We ran PET-MAD-S 1.6 (machine-learned potential) on ZnNa4As2 in #166 (ε_biax = -2.4% in the (0001) plane) (remark: without LO-TO splitting) and found that its highest zone-center phonon is 340 cm⁻¹.
When TiTa4CN4 in #156 is calculated with PBEsol+SOC, the magnetic moment is 0.06 μB per atom.
We ran r²SCAN on AlScBi2O6 in #146 and found that its formation energy is -2.44 eV per atom.
When dicobalt silicide in #225 (ε_biax = -2% in the (001) plane) is calculated with OFR2, the density of states within about 0.2 eV of the Fermi level is 1.330 states/eV per atom, the mean Fermi velocity is 3.177 10⁵ m/s, the spin polarisation near the Fermi level is -31.11 %, the largest spin moment on one atom is 0.202 μB, the energy relative to the unstrained cell is 9.716 meV/atom and the mean in-plane stress, positive in tension is -6.443 GPa.
When Al4ScAs5 in #82 is calculated with GGA-PBEsol, the elastic constant C13 is 57.36 GPa, the elastic constant C33 is 93.82 GPa, the elastic constant C44 is 30.24 GPa, the Poisson's ratio (Hill average) is 0.342, the longitudinal speed of sound in a polycrystal is 5.230 km/s and the transverse speed of sound in a polycrystal is 2.563 km/s.
We ran r²SCAN on Al4Ni3Fe in #123 (ε_biax = +1.2% in the (100) plane) (remark: without LO-TO splitting) and found that its highest zone-center phonon is 370 cm⁻¹.
We ran GGA-PBEsol on Cu4Zr2SiGe3 in #38 (remark: doubtful: it relaxed to a cell whose proportions differ from the given one's by over 8%) and found that its formation energy is -0.41 eV per atom.
We ran SevenNet-0 (machine-learned potential) on PtRh2Mo in #65 and found that its volume is 14.9 Å³ per atom.
We ran GGA-PBEsol on Al3PAsSb in C2221 and found that its volume is 23.9 Å³ per atom.
When tetragonal lithium metaborate is calculated with SevenNet-0 (machine-learned potential), the formation energy is -2.42 eV per atom. When LiBO2 (P21/c) is measured, the formation enthalpy is -1019.2 kJ/mol (298.15 K).
When CuNiRh in #99 is calculated with SevenNet-0 (machine-learned potential), the volume is 12.6 Å³ per atom.
When PbRb2As2 in #72 is calculated with r²SCAN, the electron effective mass is 0.19 electron masses.